First-principles data

When a surface Mo atom (bonded to O and 10 Mo, and to 2 F of the adsorbate; 1.1 Å below the adsorbate-free surface's top heavy atom) beside reacted ClF3 (split into Cl (on Mo) and 3 × F (on Mo)) on half-monolayer (2×1) phase of O in triply coordinated sites on Mo(110) (at a coverage of 0.89/nm²) is calculated with r2SCAN ΔSCF on r2SCAN+rVV10 geometries (remark: its lab check passed, but had no case like this; other products may be lower), the binding energy of the Mo 3d5/2 photoemission line (zero at the Fermi level, calibrated using one measured line) is 228.55 eV, the XPS chemical shift of Mo 3d5/2 from the substrate component is 0.65 eV, the initial-state component of the Mo 3d5/2 binding energy shift with respect to the substrate line is 0.76 eV and the final-state (screening) contribution to the Mo 3d5/2 binding energy shift from the substrate line is -0.11 eV.